Calculated properties

Within r²SCAN, AlCu₄Co₂ (#12) (-3% biaxial strain in the (001) plane, other dimensions held) is found to have a density of states within about 0.2 eV of the Fermi level of 0.604 states/eV per atom, a spin polarisation near the Fermi level of -49.59 % and a largest spin moment on one atom of 1.380 μB.
Within r²SCAN-L, OsTa₅ (#123) is found to have a density of states within about 0.2 eV of the Fermi level of 0.715 states/eV per atom.
scandium oxide (#61) was studied in DD-RSH-CAM, where its calculated band gap equals 7.28 eV. In experiments on Sc2O3 (cubic, Ia-3), the band gap is 6.0 eV.
Within rev-vdW-DF2, Sn₄Pd₃NiZr₄ (#42) is found to have a volume of 21.2 Å³ per atom.